r2SCAN meta-GGA predicts that VRu2B (P63/mmc) has a magnetic moment of 0.38 μB per atom.